{"formula": "tetragonal ScRhH", "sg": "P4/mmm, No. 123", "xc": "DFT (r2SCAN)", "E_form [eV/atom]": -0.78}
{"formula": "Au3TeI", "sg": "P21/m", "xc": "r²SCAN+rVV10", "E_form [eV/atom]": 0.04}
{"formula": "cubic In3Te", "sg": "Pm-3m, No. 221", "xc": "r²SCAN+rVV10", "E_form [eV/atom]": -0.07}
{"formula": "orthorhombic Sr2MgP2", "sg": "Ibam, No. 72", "xc": "r²SCAN+rVV10", "E_form [eV/atom]": -1.21}
{"formula": "tetragonal Y2Sc4TlPbC2", "sg": "I4/mmm, No. 139", "xc": "DFT (r2SCAN)", "E_form [eV/atom]": -0.73}
{"formula": "tetragonal BaBiPo2Te", "sg": "P4/nmm, No. 129", "xc": "rev-vdW-DF2", "E_form [eV/atom]": -0.79}
{"formula": "rhombohedral Bi2SnTe4", "sg": "R-3m, No. 166", "xc": "optB86b-vdW", "E_form [eV/atom]": -0.26, "expt.": "formation enthalpy -170.5 kJ/mol, or -0.2524 eV/atom (298 K, EMF)"}
{"formula": "cubic BeThO3", "sg": "Pm-3m, No. 221", "xc": "hybrid DFT (HSE06)", "E_form [eV/atom]": -3.16}
{"formula": "trigonal HfZr2N3", "sg": "P-3m1, No. 164", "xc": "DFT (r2SCAN)", "E_form [eV/atom]": -1.94}
{"formula": "hexagonal SrHfN2", "sg": "P6_3/mmc, No. 194", "xc": "r²SCAN+rVV10", "E_form [eV/atom]": -1.68}
{"formula": "orthorhombic PrOsC2", "sg": "Amm2, No. 38", "xc": "DFT (r2SCAN)", "E_form [eV/atom]": -0.11}
{"formula": "rhombohedral K4NaBi2", "sg": "R-3m, No. 166", "xc": "r²SCAN+rVV10", "E_form [eV/atom]": -0.50}
{"formula": "orthorhombic Na2PtTe2", "sg": "Immm, No. 71", "xc": "r²SCAN+rVV10", "E_form [eV/atom]": -0.76}
{"formula": "Na3(N3)2F", "sg": "Immm", "xc": "hybrid DFT (HSE06)", "E_form [eV/atom]": -0.54}
{"formula": "hexagonal Hf2PS", "sg": "P-6m2, No. 187", "xc": "DFT (r2SCAN)", "E_form [eV/atom]": -1.47}
{"formula": "trigonal Hf3Co2Ru", "sg": "P-3m1, No. 164", "xc": "DFT (r2SCAN)", "E_form [eV/atom]": -0.54}
{"formula": "trigonal Mg3Ga2As4", "sg": "P-3m1, No. 164", "xc": "r²SCAN+rVV10", "E_form [eV/atom]": -0.41}
{"formula": "cubic Fe3Pd", "sg": "Fm-3m, No. 225", "xc": "DFT (r2SCAN)", "E_form [eV/atom]": 0.01}
{"formula": "monoclinic Na5Li4Ta3S12", "sg": "P2/c, No. 13", "xc": "hybrid DFT (HSE06)", "E_form [eV/atom]": -1.28}
{"formula": "orthorhombic AgTaS3", "sg": "Cmcm, No. 63", "xc": "r²SCAN+rVV10", "E_form [eV/atom]": -0.81}
{"formula": "rhombohedral Cs2KLi3Sb2", "sg": "R3m, No. 160", "xc": "DFT (r2SCAN)", "E_form [eV/atom]": -0.63}
{"formula": "monoclinic silicon disulfide (SiS2)", "sg": "P2_1/c, No. 14", "xc": "r²SCAN+rVV10", "E_form [eV/atom]": -0.75, "expt.": "SiS2 (Ibam): formation enthalpy -250.6 kJ/mol (298 K)"}
{"formula": "hexagonal NaLiS", "sg": "P6_3/mmc, No. 194", "xc": "r²SCAN+rVV10", "E_form [eV/atom]": -1.36}
{"formula": "rhombohedral antimony triiodide", "sg": "R-3, No. 148", "xc": "rev-vdW-DF2", "E_form [eV/atom]": -0.33, "expt.": "formation enthalpy -23 kcal/mol (BiI3 type, 298 K)"}